Crystal & Space group & Theory & Computed band gap [eV] \\
\hline
HfPdIn & Cmcm & AM05 & 0.00 \\